Si–O bond hydrolysis of Si(OH)3-OH in water, A-type (associative) path, +1 explicit H2O, neat water by PBE0-D3(BJ)/SMD//B3LYP-D4 (remark: this method missed its lab check) -> Gibbs energy of activation at 25 °C taken as the largest increase from the reactants or any preceding minimum 101.8 kJ/mol, log₁₀(k_TST/s⁻¹) per bond (pure H₂O, 25 °C) -5.0
cleavage of the Si–N bond of the silicon nitride cluster model SiF3-NHSiF3 by H3PO4 in aqueous solution, 3 additional explicit water molecules, 1 M etchant, associative pathway, not the lowest path found by LC-ωPBE-D3(BJ)/SMD//B3LYP-D4 (remark: this method missed its lab check; ωB97M-V's Si-N barriers are far below those from measured etch rates) -> Gibbs energy of activation at 25 °C taken as the largest increase from the reactants or any preceding minimum 45.8 kJ/mol
rupture of the Si–N linkage upon H2PO4⁻ attack on Si(NH2)2F–NHSiH3 (a molecular model of silicon nitride) in aqueous media, 3 additional explicit water molecules, 1 M etchant, associative mechanism by r2SCAN-D4/SMD//B3LYP-D4 (remark: this method missed its lab check; probably overstates the barrier, as another protonated group would leave first; rough, as its top isn't a saddle; B3LYP-D4 and ωB97M-V disagree, so the saddle may be misplaced; ωB97M-V's Si-N barriers are far below those from measured etch rates) -> Δ‡G at 25 °C (greatest increase from the reactants or any preceding local minimum, counting those off the path) 59.1 kJ/mol, lg(k/s⁻¹) per bond from Eyring theory at 25 °C and c(etchant) = 1 mol/L 2.4
aqueous-phase scission of the Si-O linkage by H2F3⁻ in the Si(CH3)2(OH)-OSiH3 cluster representing an organosilicate low-κ dielectric, 3 additional explicit water molecules, 1 M etchant, associative mechanism by PBE0-D3(BJ)/SMD//B3LYP-D4 (remark: this method missed its lab check) -> Gibbs energy of activation at 25 °C taken as the largest increase from the reactants or any preceding minimum 78.0 kJ/mol, lg(k/s⁻¹) per bond from Eyring theory at 25 °C and c(etchant) = 1 mol/L -0.9
the aqueous cleavage of the Si-O bond of Si(OSiH3)3-OH (a cluster model of SiO2) by water (helped by ethylenediamine), 3 further explicit waters, etchant at 1 mol/L, an alternative to the lowest path found, associative path by PBE0-D3(BJ)/SMD//B3LYP-D4 (remark: this method missed its lab check) -> Gibbs energy of activation at 25 °C taken as the largest increase from the reactants or any preceding minimum 64.4 kJ/mol
aqueous oxidation of the Si-Si bond of SiH2-SiH2 in the ring SiH2(SiH2)5 (a cluster model of amorphous silicon) by peracetic acid, 3 additional explicit water molecules, 1 M etchant, single-step oxidation by ωB97M-V/SMD//B3LYP-D4 (remark: this method missed its lab check) -> Gibbs energy of activation at 25 °C taken as the largest increase from the reactants or any preceding minimum 117.4 kJ/mol, lg(k/s⁻¹) per bond from Eyring theory at 25 °C and c(etchant) = 1 mol/L -7.8, log_10 of the per-bond second-order Eyring rate constant (M⁻¹ s⁻¹) at 25 °C in the dilute limit -7.8
Mo-O bond breaking by HF2⁻(aq) in MoO3 modeled as a MoO2(OH)-OMoO2OH cluster, microsolvated by 3 additional H2O, etchant at 1 M, associative route (new group binds the metal first), not the lowest identified by ωB97M-V/SMD//B3LYP-D4 (remark: this method missed its lab check; the metal has fewer neighbors than in many solids, so may react far more easily than its film; the metal may hold too few waters; ωB97M-V's barriers on metals are below measured ones; forms with a further bridge, which can be much lower, were left out) -> Gibbs energy of activation at 25 °C taken as the largest increase from the reactants or any preceding minimum 26.0 kJ/mol
Si–O bond scission in Si(OH)F2-OSiH3, a molecular model of SiO2, via acidic hydrolysis with H3O⁺ in water, 4 additional explicit water molecules, 1 M etchant, associative mechanism by LC-ωPBE-D3(BJ)/SMD//B3LYP-D4 (remark: this method missed its lab check; probably too high, as the hydronium must stay beside the bond) -> Gibbs energy of activation at 25 °C taken as the largest increase from the reactants or any preceding minimum 63.9 kJ/mol, lg(k/s⁻¹) per bond from Eyring theory at 25 °C and c(etchant) = 1 mol/L 1.6
rupture of the Si–N linkage of Si(NH2)(OH)2-NH2, a molecular model of silicon nitride, by HF together with HCl in aqueous medium, 3 additional explicit solvent waters, etchant standard state 1 mol/L, etchant pieces together from the start, second alternative route, associative by r2SCAN-D4/SMD//B3LYP-D4 (remark: this method missed its lab check; ωB97M-V's Si-N barriers are far below those from measured etch rates) -> Gibbs energy of activation at 25 °C taken as the largest increase from the reactants or any preceding minimum 46.8 kJ/mol
aqueous cleavage of the Si-C bond of the corner unit SiH-CH2 of the Si4(CH2)6 cage, H-terminated at its other corners (cluster model of SiC), by OH⁻, with 3 extra explicit water molecules and 1 M etchant, via a direct route with no adduct, other than the lowest route identified by LC-ωPBE-D3(BJ)/SMD//B3LYP-D4 (remark: this method missed its lab check) -> Gibbs energy of activation at 25 °C taken as the largest increase from the reactants or any preceding minimum 152.3 kJ/mol
water-phase oxidation of Ge-H in the germanium model cluster Ge(GeH3)3-H by H2O2 with NH3, one-step oxidation mechanism, with 3 additional explicit waters, etchant as a preformed complex at 1 M by LC-ωPBE-D3(BJ)/SMD//B3LYP-D4 (remark: this method missed its lab check; ωB97M-V's barriers for Ge and SiGe are far above those from measured etch rates) -> Gibbs energy of activation at 25 °C taken as the largest increase from the reactants or any preceding minimum 165.1 kJ/mol, log10(k_Eyring/s⁻¹) per bond at 25 °C with 1 mol/L pre-associated etchant -16.1
aqueous cleavage of the Ge-Ge bond of Ge(OGeH3)2(GeH3)-GeH3 (a cluster model of germanium under its native oxide) by F⁻, 3 more waters included explicitly, 1 mol dm⁻³ etchant, proceeds directly with no adduct by ωB97M-V/C-PCM//B3LYP-D4 (remark: this method missed its lab check; ωB97M-V's barriers for Ge and SiGe are far above those from measured etch rates) -> Gibbs energy of activation at 25 °C taken as the largest increase from the reactants or any preceding minimum 113.4 kJ/mol, lg(k/s⁻¹) per bond from Eyring theory at 25 °C and c(etchant) = 1 mol/L -7.1
aqueous reaction in which ClO⁻ oxidizes the silicon–silicon bond of SiH(OH)-Si on an edge of the hydrogen-capped ten-silicon cage representing the silicon (100) face, pathway other than the lowest located, oxidation via two or more elementary steps, 3 additional waters treated explicitly, 1 molar etchant by r2SCAN-D4/SMD//B3LYP-D4 (remark: this method missed its lab check; only the oxidant's O transfer was searched, and its Cl transfer may be much faster) -> Gibbs energy of activation at 25 °C taken as the largest increase from the reactants or any preceding minimum 37.4 kJ/mol
H2O2-mediated oxidation of the Si-Si bond of SiF3-SiF3 (cluster model for Si) in water, with 3 extra water molecules treated explicitly, 1 mol L⁻¹ etchant, oxidation via a multistep mechanism by PBE0-D3(BJ)/SMD//B3LYP-D4 (remark: this method missed its lab check) -> Gibbs energy of activation at 25 °C taken as the largest increase from the reactants or any preceding minimum 27.3 kJ/mol, lg(k/s⁻¹) per bond from Eyring theory at 25 °C and c(etchant) = 1 mol/L 8.0
aqueous-phase HF attack cleaving the Nb–N linkage of the NbO(OH)2-NHNbO(OH)2 cluster representing an oxidized niobium nitride surface, extra explicit waters: 3, etchant: 1 M, path: new group binds to the metal first by ωB97M-V/SMD//B3LYP-D4 (remark: this method missed its lab check; the metal has fewer neighbors than in many solids, so may react far more easily than its film; the metal may hold too few waters; ωB97M-V's barriers on metals are below measured ones; forms with a further bridge, which can be much lower, were left out) -> Gibbs energy of activation at 25 °C taken as the largest increase from the reactants or any preceding minimum 29.4 kJ/mol, lg(k/s⁻¹) per bond from Eyring theory at 25 °C and c(etchant) = 1 mol/L 7.6
cleavage of the Si–O bond by aqueous F⁻ in the Si(GeH3)3-OH cluster model of SiGe, 3 additional explicit water molecules, 1 M etchant, associative mechanism by ωB97M-V/C-PCM//B3LYP-D4 (remark: this method missed its lab check) -> Gibbs energy of activation at 25 °C taken as the largest increase from the reactants or any preceding minimum 81.1 kJ/mol, lg(k/s⁻¹) per bond from Eyring theory at 25 °C and c(etchant) = 1 mol/L -1.4